| compound | system | theory | remark | result |
|---|---|---|---|---|
| H_i in a-Ga-Zn-O (Ga:Zn = 5:1) | structure 4, 174 atoms per cell | DFT (r2SCAN) | a learned potential made the glass; the activation energy is too high, to judge by measurements | macroscopic migration barrier, highest saddle on the easiest long-range path minus deepest-site energy, q = +1 1.58 eV |
| gas-phase ligand-exchange intermediate (reactants ScBr3 + AlCl3, products ScBr2Cl + AlBrCl2) | total spin 0, having both the existing and the new bonds | r²SCAN-D4//ωB97X-D3(BJ) | not checked against measurements | relative enthalpy ΔH at 298 K (isolated reactants taken as zero) -157.0 kJ/mol |
| Ru(0001) (clean surface) | RuO4 adsorbed on a full inhibitor layer of pivalic acid (bound by tBuCOOH → C5H9O2* + ½ H2; 3.8 per nm²), supercell area 1.57 nm², p_gas = 10 Pa | transition-state theory on rev-vdW-DF2//r²SCAN+rVV10 | not checked against measurements; its electronic state is in doubt; the inhibitors move aside, over an unknown barrier; with estimated vibrations | log10(equilibrium coverage) of the molecularly adsorbed species at 250 °C, as a fraction of sites and with reactions neglected 0.0 |
| polar orthorhombic (Pca21) ZrO2 | stress-free, single domain, axis 1 the long one and 3 along the polarization as counted from fluorite | DFT (PBEsol) | not checked against measurements | elastic stiffness constant C11 368 GPa; elastic stiffness constant C22 376 GPa; elastic stiffness constant C33 364 GPa; elastic stiffness constant C23 125 GPa; elastic stiffness constant C13 113 GPa; elastic stiffness constant C12 146 GPa |